HSE gives Hf on Si's site next to Sn on Si's site in alpha-quartz SiO2 (space group P3221) (charge -1, spin 1/2, about C1 symmetry, nucleus: O with 1 Hf at 1.87 Å and 1 Sn at 1.99 Å, 1.99 Å from the atom with the most spin) (remark: a lower, rearranged state exists) a local p-channel spin population (PAW-sphere projection) of 0.008 electrons.
rev-vdW-DF2 gives the band of the rock of CH3 bonded to Si (the higher in wavenumber of 2 such; 3 modes per cell) at the reacting site after the step O-H* + SiMe3(NMe2) → O-SiMe3* + HNMe2 on hydroxylated monoclinic HfO2(-111), with 2.3 terminal OH and 2.3 bridging OH per nm² (1.3 nm² cell) (remark: not checked against measurements; the product may have lower forms) an integrated IR absorption intensity per cell, polarised along the surface normal of 5.1 km/mol.